Simulation summary

r2SCAN gives a neutral Ni vacancy in Ti6Ni17Si7 (I4mm) (Ni-rich) a formation enthalpy of -0.11 eV. HSE06 gives BaGe(BO3)2 (R-3c) a calculated minimum direct band gap of 6.42 eV. HSE06 gives Ca12Be17O29 (F-43m) a calculated energy gap of 5.06 eV. r2SCAN predicts that Ti2Cr2AlC3 MAX phase has an atomic volume of 11.0 Å³ per atom. r2SCAN gives the (110) surface of Li3IrH6 (Im-3m) an E_surf of 0.52 J m⁻². r2SCAN gives YNbN2 (Pnma) a total magnetic moment per atom of 0.00 μB/atom. r2SCAN predicts that a (001)-oriented Na3BeZn2P3 surface (Cmcm) (remark: may be polar) has an E_surf of 1.00 J m⁻². r2SCAN gives a (107)-oriented V3Tc2 surface (I4/mmm) an E_surf of 3.37 J m⁻². r2SCAN predicts that Lu16O23 (P1) has a total magnetic moment per atom of 0.00 μB/atom. HSE06 predicts that Li5Ga4Al11O10N10 (Pmc21) has a calculated energy gap of 5.01 eV. r2SCAN+rVV10 predicts that MgZnGa2Al2Te2Se6 (C2) has a modulus of rigidity (G) of 23 GPa and a modulus of elasticity in tension of 58 GPa. HSE06 predicts that Mg2HfSn3I14 (P1) has an atomic volume of 45.2 Å³ per atom.